Computed values

Q: What does PBEsol give for a (001) slab of B1 NbC (d$_{slab}$ = 11.2 Å) (remark: doubtful: it includes the strain energy of another functional's geometry)?
A: The surface energy is 1.81 J/m^2.
In the lab, NbC (Fm-3m) shows a mean surface energy of 2.35 J/m².

Q: What does PBEsol give for a (11$\bar{2}$0) slab of LaLuCO [R3m] (d$_{slab}$ = 3.6 Å)?
A: The surface energy is 1.12 J/m^2.

Task: estimate the PBE result for a (11$\bar{2}$0) slab of ordered InGa$_{0.5}$Al$_{0.5}$O$_3$ [R$\bar{3}$] (d$_{slab}$ = 10.5 Å) (remark: doubtful: it includes the strain energy of another functional's geometry).
Answer: surface energy 0.78 J/m^2

Q: What does r2SCAN give for a (10$\bar{1}$1) slab of Au$_4$Cu [R$\bar{3}$m] (d$_{slab}$ = 7.6 Å) (remark: doubtful: it includes the strain energy of another functional's geometry)?
A: The surface energy is 1.11 J/m^2.
Measurements on Cu0.2Au0.8 (alloy) find a mean surface energy of 1.14 J/m² (1123 K).

Task: estimate the RPBE result for a (100) slab of FeB-type HfSi (d$_{slab}$ = 10.3 Å) (remark: doubtful: it includes the strain energy of another functional's geometry).
Answer: surface energy 2.39 J/m^2

Q: What does MEAM (force field) give for a (0001) slab of Co$_2$Ni [P$\bar{3}$m1] (d$_{slab}$ = 18.0 Å)?
A: The surface energy is 1.73 J/m^2.

Q: What does PET-MAD-S 1.6 (machine-learned potential) give for a (0001) slab of beta-Si$_3$N$_4$ (d$_{slab}$ = 5.9 Å)?
A: The surface energy is 2.89 J/m^2.
Experiment gives Si3N4 (phase not stated) a mean surface energy of 1.8 J/m² (clean powder).

Q: What does vdW-DF-C09 give for the (11-20) surface of Ga2Al3P4As [R3m] (5.8 Å film) (remark: doubtful: it includes the strain energy of another functional's geometry)?
A: The surface energy is 1.13 J/m^2.

Task: estimate the PBE result for a (11$\bar{2}$0) slab of wurtzite ZnS (d$_{slab}$ = 7.7 Å).
Answer: surface energy 0.36 J/m^2

Q: What does RPBE give for a (100) slab of D022 TaAl$_3$ [I4/mmm] (d$_{slab}$ = 7.7 Å) (remark: doubtful: it includes the strain energy of another functional's geometry)?
A: The surface energy is 1.96 J/m^2.

Task: estimate the optB88-vdW result for the (010) surface of La2PtAu [Amm2] (3.9 Å film).
Answer: surface energy 1.29 J/m^2

Task: estimate the r2SCAN result for the (001) surface of MgCuAl2 [Cmcm] (3.5 Å film).
Answer: surface energy 1.59 J/m^2

Task: estimate the r2SCAN result for a (111) slab of vacancy-ordered double perovskite Cs$_2$MoCl$_6$ (d$_{slab}$ = 12.2 Å) (remark: doubtful: it includes the strain energy of another functional's geometry).
Answer: surface energy 0.05 J/m^2

Task: estimate the vdW-DF-C09 result for the (110) surface of CoAuAgGa [P4mm] (6.1 Å film) (remark: doubtful: it includes the strain energy of another functional's geometry).
Answer: surface energy 1.59 J/m^2

Task: estimate the MACE-MPA-0+D3(BJ) (machine-learned potential) result for the (001) surface of karrooite (MgTi2O5) [Cmcm] (10.1 Å film).
Answer: surface energy 1.47 J/m^2

Q: What does PBE give for the (100) surface of alpha-CdSO4 [Pmn21] (9.9 Å film)?
A: The surface energy is 0.31 J/m^2.

Q: What does LDA give for a (100) slab of CaC2-type LuC$_2$ (d$_{slab}$ = 8.8 Å) (remark: doubtful: it includes the strain energy of another functional's geometry)?
A: The surface energy is 1.61 J/m^2.

Q: What does r2SCAN give for a (010) slab of beta-FeB [Pnma] (d$_{slab}$ = 8.8 Å) (remark: doubtful: it includes the strain energy of another functional's geometry)?
A: The surface energy is 2.98 J/m^2.

Q: What does PET-MAD-S 1.6 (machine-learned potential) give for a (10$\bar{1}$0) slab of HfTa$_2$C$_3$ [P$\bar{3}$m1] (d$_{slab}$ = 11.0 Å)?
A: The surface energy is 4.03 J/m^2.

Task: estimate the PBE result for a (110) slab of MoGeSi [I4mm] (d$_{slab}$ = 4.6 Å) (remark: doubtful: it includes the strain energy of another functional's geometry).
Answer: surface energy 1.81 J/m^2

Q: What does PBEsol give for a (010) slab of CoNiAl$_2$ [Pmc2$_1$] (d$_{slab}$ = 4.9 Å)?
A: The surface energy is 1.74 J/m^2.

Task: estimate the MACE-MPA-0 (machine-learned potential) result for the (010) surface of BaN2 [C2/c] (6.5 Å film).
Answer: surface energy 0.47 J/m^2

Q: What does r2SCAN+rVV10 give for a (010) slab of NbWSi$_4$ [Cmmm] (d$_{slab}$ = 12.1 Å) (remark: doubtful: it includes the strain energy of another functional's geometry)?
A: The surface energy is 2.45 J/m^2.

Q: What does PBE give for a (11$\bar{2}$0) slab of Ga$_2$NAs [P3m1] (d$_{slab}$ = 3.6 Å)?
A: The surface energy is 0.02 J/m^2.